GeSi$_2$Sn [Pmm2], -1.6% isotropic strain within the (001) plane
functional: PBEsol
strain energy per atom: 4.848 meV atom⁻¹
mean in-plane stress (negative in compression): -2.023 GPa

SiSn [P6$_3$mc], +0.5% isotropic strain within the (0001) plane
functional: GFN1-xTB (tight binding)
strain energy per atom: 0.485 meV atom⁻¹
mean in-plane stress (negative in compression): 0.567 GPa

tetragonal tin monoxide, +1.5% isotropic strain within the (001) plane
functional: r2SCAN+rVV10
remark: doubtful: it includes the strain energy of another functional's geometry
strain energy per atom: 13.20 meV atom⁻¹

MgO$_2$Zn [P4/mmm], +3% isotropic strain within the (001) plane
functional: r²SCAN
strain energy per atom: 13.44 meV atom⁻¹
mean in-plane stress (negative in compression): 7.227 GPa

CdSb [Pbca], +1.5% biaxial strain in the (001) plane, other dimensions held
functional: vdW-DF-C09
strain energy per atom: 4.207 meV atom⁻¹
mean in-plane stress (negative in compression): 1.529 GPa

AuPdSn$_8$ [C222], +1.5% isotropic strain within the (100) plane
functional: PET-OMAD-S (machine-learned potential)
strain energy per atom: 3.113 meV atom⁻¹
mean in-plane stress (negative in compression): 1.312 GPa

Mg$_2$O$_3$Zn [P-3m1], -2.4% isotropic strain within the (0001) plane
functional: PET-OMat-S (machine-learned potential)
strain energy per atom: 13.03 meV atom⁻¹
mean in-plane stress (negative in compression): -9.203 GPa

1T-tin diselenide, under uniaxial strain of +1.5% in the [11-20] direction
functional: MACE-MPA-0+D3(BJ) (machine-learned potential)
strain energy per atom: 1.346 meV atom⁻¹
σ$_{uniaxial}$ (tensile > 0): 1.102 GPa

Mo4SSe3Te4 [P3m1], -1.6% biaxial strain in the (0001) plane
functional: LDA
strain energy per atom: 7.352 meV atom⁻¹
mean in-plane stress (negative in compression): -3.470 GPa

AsGa$_4$PSb$_2$ [P-4m2], [110], [001] shear strain component = +2.25%
functional: PBE
strain energy per atom: 1.677 meV atom⁻¹
shear stress component: 0.923 GPa

HZO [Pc], under uniaxial strain of -1% in the [100] direction
functional: MACE-MPA-0+D3(BJ) (machine-learned potential)
strain energy per atom: 0.696 meV atom⁻¹
σ$_{uniaxial}$ (tensile > 0): -1.861 GPa

GeSi5 [C2/m], -1% uniaxial strain along [010]
functional: GFN1-xTB (tight binding)
strain energy per atom: 0.821 meV atom⁻¹
σ$_{uniaxial}$ (tensile > 0): -1.200 GPa

TaMoCuAl₅ [#123], -3% (001) biaxial strain
functional: SevenNet-0 (machine-learned potential)
strain energy per atom: 19.11 meV atom⁻¹
mean in-plane stress (negative in compression): -7.285 GPa

InTe [Fm-3m], -3% uniaxial strain along [001]
functional: PBEsol
remark: doubtful
strain energy per atom: 9.852 meV atom⁻¹

zinc tin nitride [R3m], +1.5% isotropic strain within the (11-20) plane
functional: PBE
strain energy per atom: 4.409 meV atom⁻¹
mean in-plane stress (negative in compression): 3.446 GPa

CdSeTeZn [P3m1], -0.5% isotropic strain within the (0001) plane
functional: PBEsol
strain energy per atom: 0.458 meV atom⁻¹
mean in-plane stress (negative in compression): -0.411 GPa

Al$_5$GaP$_6$ [Cm], under uniaxial strain of -0.8% in the [010] direction
functional: SevenNet-0 (machine-learned potential)
strain energy per atom: 0.377 meV atom⁻¹
σ$_{uniaxial}$ (tensile > 0): -0.700 GPa

AlIn$_2$N$_5$Sc$_2$ [R3m], +2.4% isotropic strain within the (0001) plane
functional: PBEsol
strain energy per atom: 17.64 meV atom⁻¹
mean in-plane stress (negative in compression): 10.23 GPa

AgBiO$_4$Zn$_2$ [Pmc2$_1$], +3% isotropic strain within the (001) plane
functional: PET-OMAD-S (machine-learned potential)
strain energy per atom: 12.49 meV atom⁻¹
mean in-plane stress (negative in compression): 4.631 GPa

Co$_7$Cu [C2/m], +1% strain along the [001] axis, no transverse cell relaxation
functional: MEAM (force field)
strain energy per atom: 0.968 meV atom⁻¹
σ$_{uniaxial}$ (tensile > 0): 2.675 GPa

AuClTe$_2$ [Cmcm], under uniaxial strain of -0.5% in the [100] direction
functional: PBE
strain energy per atom: 0.176 meV atom⁻¹
σ$_{uniaxial}$ (tensile > 0): -0.398 GPa

Ga$_2$SeTe [P6$_3$mc], +1.5% isotropic strain within the (0001) plane
functional: PBE+D3(BJ)
strain energy per atom: 3.145 meV atom⁻¹
mean in-plane stress (negative in compression): 1.263 GPa

B$_4$N$_3$P [R-3m], [1-100], [11-20] shear strain component = +4.5%
functional: PET-MAD-S 1.6+D3(BJ) (machine-learned potential)
strain energy per atom: 14.21 meV atom⁻¹
shear stress component: 8.825 GPa

β-yttrium disilicate [C2/m], -1% isotropic strain within the (100) plane
functional: PBEsol
strain energy per atom: 1.588 meV atom⁻¹
mean in-plane stress (negative in compression): -1.891 GPa